{"compound": "H-terminated Ge(100)-(2×1) (one H per dimer atom)", "system": "etch step (*Ge)2(*GeH)Ge• + CF3I(g) → (*Ge)2(*GeH)GeI + CF3(g) (the dangling bond taking I from CF3I), A_cell = 1.28 nm²", "method": "HSE06-D3(BJ)//r2SCAN+rVV10", "remark": "its k-points omit Γ, so the gap may be too wide", "computed E_gap (thin slab, incl. surface states, before reaction) [eV]": 1.08, "highest occupied level of the slab relative to the vacuum level before reaction [eV]": -5.12, "energy of the lowest unoccupied state of the initial slab, referenced to vacuum [eV]": -4.04, "computed HOMO–LUMO gap of the thin slab after the step (including surface states, any gaseous product removed) [eV]": 1.75, "position of the slab's highest occupied electronic level after the step and loss of any gaseous product (vacuum level set to zero) [eV]": -5.39, "lowest unoccupied orbital energy ε_LUMO of the slab relative to E_vac (post-step, any volatile product removed) [eV]": -3.64}
{"compound": "low-cristobalite SiO2(101) carrying 4.9 single (Q³) SiOH groups per 100 Å²", "system": "reaction O-W(NtBu)2(NMe2)* + H2O2 → O-W(NtBu)2(OOH)* + HNMe2 (co-reactant's ligand exchange; following O-H* + W(NtBu)2(NMe2)2 → O-W(NtBu)2(NMe2)* + HNMe2; the grafted W is bonded to one O of the surface), A_cell = 1.63 nm²", "method": "r2SCAN+rVV10", "computed energy gap of the unreacted thin slab including surface states [eV]": 4.19, "computed thin-slab E_g at the TS including surface states [eV]": 3.78, "computed HOMO–LUMO gap of the thin slab after reaction (including surface states, any gaseous by-product removed) [eV]": 3.82}
{"compound": "Si0.5Ge0.5(100)-(2×1):H (one H per dimer atom)", "system": "etch step (*Ge)(*Si)(*SiH)GeH + H2O(g) → (*Ge)(*SiH)GeH(OH) + *SiH (H2O breaking the Ge-Si back bond), Ge centre, starting bond lengths Ge–H 1.54 Å, Ge–Si 2.40 Å, Ge–Si 2.46 Å, Ge–Ge 2.44 Å, 2.40 Å bond cleaved, surface area per cell 1.22 nm²", "method": "HSE06-D3(BJ)//r2SCAN+rVV10", "remark": "its k-points omit Γ, so the gap may be too wide; one random arrangement of the alloy", "computed E_gap (thin slab, incl. surface states, before reaction) [eV]": 2.07, "highest occupied level of the slab relative to the vacuum level before reaction [eV]": -5.26, "energy of the lowest unoccupied state of the initial slab, referenced to vacuum [eV]": -3.19, "computed E_g of the thin slab at the TS, surface states included [eV]": 1.78, "computed E_g of the thin slab with adsorbed products, surface states included [eV]": 2.16}
{"compound": "H-terminated Si(110) (one H per surface Si atom)", "system": "etch step (*Si)(*SiH)2Si(OH) + H2O(g) + NH3(g) → (*SiH)2Si(OH)2 + *SiH + NH3(g) (H2O breaking the Si-Si back bond, with NH3 as the proton's relay), A_cell = 1.25 nm²", "method": "HSE06-D3(BJ)//r2SCAN+rVV10", "remark": "its k-points omit Γ, so the gap may be too wide; the saddle covers only a later part of the step", "computed E_g of the thin slab at the TS, surface states included [eV]": 2.48}